We ran optPBE-vdW on Sr3Ga2O6 [I4/mmm] and found that its average electron effective mass is 0.32 m_0.
When Ba$_{2}$BeN$_{2}$ [I4/mmm] (-1.5% uniaxial strain parallel to [100]) is calculated with mBEEF, the volume per atom is 20.3 Å3/atom.
When NiInGe [F$\bar{4}$3m] is calculated with optB88-vdW, the c$_{44}$ is 21.94 GPa, the Hill-averaged Poisson ratio is 0.360, the polycrystalline P-wave velocity is 4.068 km s⁻¹, the S-wave velocity of the polycrystalline material is 1.904 km s⁻¹ and the θ$_{D}$^el is 242.6 K.
We ran mTASK on CuMg$_{2}$As$_{2}$O$_{8}$ [P$\bar{1}$] and found that its net spin moment is 0.08 μ_B/atom.
When 2H-SnS2 [P-3m1] (+2.4% uniaxial strain along [11-20], other dimensions held) is calculated with r2SCAN+D3(BJ), the ΔE vs. the undeformed cell is 5.120 meV per atom and the uniaxial stress σ (positive in tension) is 2.975 GPa.
When Ti$_{3}$V$_{3}$C$_{4}$Si$_{2}$ [P3m1] (at the lattice parameters of Ti$_{3}$Ta$_{3}$C$_{4}$Si$_{2}$) is calculated with vdW-DF-cx, the mean density of states in a window of roughly ±0.4 eV centred on E$_{F}$ is 0.503 states/eV per atom.
When SrCu2P4 [I4/mmm] is calculated with GGA-PBEsol, the mean density of states in a window of roughly ±0.2 eV centred on E$_{F}$ is 0.317 states/eV per atom, the Hill-averaged shear modulus G$_{H}$ is 24.37 GPa, the Hill Young's modulus E$_{H}$ is 67.06 GPa, the c$_{11}$ is 131.7 GPa, the c$_{12}$ is 75.16 GPa and the c$_{13}$ is 72.99 GPa.
When BaPtZn [P$\bar{6}$m2] is calculated with GGA-PBEsol, the c$_{13}$ is 37.75 GPa, the c$_{33}$ is 68.67 GPa, the c$_{44}$ is 23.69 GPa, the isotropically averaged Drude plasma energy is 3.740 eV, the in-plane Drude plasma frequency is 4.086 eV and the intraband plasma frequency ω$_{p}$ (E ∥ c) is 2.931 eV.
We ran B3LYP on GaAl$_{2}$AsBi$_{2}$ [P3m1] (remark: doubtful: the k-mesh, or the interpolation on it, may be too coarse) and found that its theoretical E$_{gap}$ is 0.38 eV.
We ran r²SCAN on Al$_{7}$P$_{2}$As$_{4}$Sb [R3m] (remark: without LO-TO splitting) and found that its top zone-centre optical mode is 452 cm^-1.
We ran WC on BaIn$_{2}$ [Imma] (+1.5% biaxial strain in (001), no Poisson relaxation) and found that its theoretical E$_{gap}$ is 0.00 eV.
We ran rVV10 on WMo$_{2}$S$_{4}$Te$_{2}$ [Cm] (+1% uniaxial strain parallel to [010]) and found that its lowest q = 0 optical phonon frequency ν$_{opt}$ (minus sign if imaginary) is 84.30 cm^-1.